First-principles data

- Y$_2$CO (R-3m, No. 166): GGA-PBEsol highest Γ-point phonon frequency of the simulation cell 562.5 cm^-1
- InSbTe2 (Cm): r²SCAN highest Γ-point phonon frequency of the simulation cell 148.8 cm^-1
- Ba$_4$CoCuO$_6$ (C2/m, No. 12): HSE highest Γ-point phonon frequency of the simulation cell 628.5 cm^-1, largest atomic spin magnetic moment 1.796 μ_B
- CoPSe (P213): PBEsol+U highest Γ-point phonon frequency of the simulation cell 404.2 cm^-1
- Ge2CSi5 (I-4): DFT-LDA highest Γ-point phonon frequency of the simulation cell 702.5 cm^-1, excess enthalpy over a mechanical mixture of I-42m Ge$_3$Si$_5$ and I-42m C$_3$Si$_5$ 50.73 meV per atom
- NiMn (Pmmn, No. 59): PET-OMat-S (machine-learned potential) highest Γ-point phonon frequency of the simulation cell 295.7 cm^-1
- Pd$_3$Se$_2$ (R32, No. 155): PET-OMat-S (machine-learned potential) highest Γ-point phonon frequency of the simulation cell 202.0 cm^-1
- Ca$_3$Al$_2$Se$_6$ (R3, No. 146): r²SCAN highest Γ-point phonon frequency of the simulation cell 413.7 cm^-1
- Ba$_6$ZrO$_8$ (Fm-3m, No. 225): r2SCAN+D3(BJ) highest Γ-point phonon frequency of the simulation cell 547.4 cm^-1
- AgInTe2 (I-42m): r²SCAN highest Γ-point phonon frequency of the simulation cell 207.2 cm^-1
- RbKCaSnO$_4$ (P2/m, No. 10): r²SCAN highest Γ-point phonon frequency of the simulation cell 533.1 cm^-1, excess enthalpy over a mechanical mixture of P2/m K$_2$CaSnO$_4$ and P2/m Rb$_2$CaSnO$_4$ -12.95 meV per atom
- WS$_3$ (Pmma, No. 51): PET-OMAD-S (machine-learned potential) highest Γ-point phonon frequency of the simulation cell 533.7 cm^-1